DFT results

## Rh(001) on MgWO4(010) (wolframite structure)
r2SCAN+rVV10 results
vertical distance across the interface: 2.09 Å

## Co (0001)/PtSi (111) (MnP structure) interface
r2SCAN+rVV10 results
vertical distance across the interface: 1.81 Å

## MoTe2 (0001) [P6_3/mmc] deposited on TaVO5 (010) [Pnma]
r2SCAN+rVV10 results
work of separation (WoS): 0.26 J/m²
minimum interfacial distance: 3.07 Å
interfacial dipole shift: -1.35 eV

## Pm-3m LaMg(100) on I4/mmm K2HgO2(001)
r2SCAN+rVV10 results
minimum interfacial distance: 2.21 Å
interfacial dipole shift: -0.54 eV

## SiGe (110) [F-43m] deposited on AlInP2 (100) [P-4m2] [zincblende (110)]
r2SCAN+rVV10 results
interfacial separation energy per unit area: 2.46 J/m²
minimum distance across the interface: 2.29 Å
potential step due to the interface dipole: 0.30 eV

## TmTl (111) [Pm-3m] deposited on BaS (100) [Fm-3m]
r2SCAN+rVV10 results
remark: this method failed a lab check: work of separation
work of separation (WoS): 1.08 J/m²

## Sn (100) [I4_1/amd] deposited on Sb2Te3 (0001) [R-3m]
r2SCAN+rVV10 results
remark: this method failed a lab check: work of separation
work of separation (WoS): 0.43 J/m²

## CuZn (110)/SiC (110) (zinc blende structure) interface
r2SCAN+rVV10 with HSE06 band edges results
barrier height ΦBn: 0.67 eV